Computed values

compound & space group & system & method & remark & result \\
\hline
ScGaBr₆ & Fm-3m & on the lattice of YGaBr6 & r²SCAN & - & calculated minimum direct band gap 0.659 eV \\
CdZn5 & Cmmm & - & MACE-MPA-0 (machine-learned potential) & - & formation energy from the elements 0.05 eV atom⁻¹ \\
Ba₂SnOS₃ & Immm & - & AM05 & without LO-TO splitting & ω_max(Γ) 480 cm⁻¹ \\
silver copper sulfide & Cmcm & - & GGA-PBEsol & without LO-TO splitting & ω_max(Γ) 312 cm⁻¹ \\
ordered PbS₀.₄Se₀.₂Te₀.₄ & R-3m & - & GGA-PBEsol & - & formation energy from the elements -0.46 eV atom⁻¹ \\
ZrWGe & I4/mmm & - & MACE-MPA-0 (machine-learned potential) & - & elastic constant C44 85.78 GPa; polycrystalline Poisson's ratio ν (Hill average) 0.345 \\
Ba₂MgBi₂ & Cmc2₁ & -2.4% uniaxial strain along [010], other dimensions held & r²SCAN & - & hole eff. mass (directional harmonic avg.) 0.275 m₀; energy difference ΔE with respect to the unstrained lattice 3.874 meV atom⁻¹; uniaxial stress (tension positive) -1.175 GPa \\
BaSnCuSe₃ & P2₁/m & - & MACE-MPA-0 (machine-learned potential) & - & formation energy from the elements -0.88 eV atom⁻¹ \\